First-principles data

Cd3Se2Te (C2, #5); PBEsol+SOC (remark: doubtful: it includes the strain energy of another functional's geometry); ΔHf: -0.41 eV/atom
NbW2MoB4 (Amm2, #38); r2SCAN meta-GGA; ΔHf: -0.54 eV/atom
ordered MgS0.6Te0.4 (Imm2, #44); r2SCAN meta-GGA; ΔHf: -1.38 eV/atom
InGa5Al2Sb8 (R3m); DFT-LDA (remark: doubtful: it includes the strain energy of another functional's geometry); ΔHf: -0.10 eV/atom
Ti2Al (P63/mmc, #194); r2SCAN meta-GGA; ΔHf: -0.35 eV/atom
Ti4C2GeAl (P-6m2); SCAN (remark: doubtful: it includes the strain energy of another functional's geometry); ΔHf: -0.89 eV/atom
Ag2ZnGeTe4 (I-4, #82); PET-OMat-S (machine-learned potential); ΔHf: -0.20 eV/atom
HfNbCS (P-6m2, #187); vdW-DF2; ΔHf: -1.09 eV/atom
Ag2CuZn (P4mm, #99); r²SCAN+rVV10; ΔHf: -0.01 eV/atom
Fe2As2O7 (C2/m); rMS-RPBEl (remark: doubtful: it includes the strain energy of another functional's geometry); ΔHf: -0.99 eV/atom
Ag5BiF8 (C2/m, #12); DFT (PBEsol); ΔHf: -1.25 eV/atom
SrMgPt2Sn (I-4m2, #119); r2SCAN meta-GGA; ΔHf: -0.88 eV/atom